{"formula": "Sr₂Ca₂Sn₃PbTe₈", "sg": "C2/m", "xc": "PET-OMAD-S (machine-learned potential)", "mixing energy relative to SrCaSn₂Te₄ and SrCaPb₂Te₄ in the P2/m structure [meV atom⁻¹]": -1.258}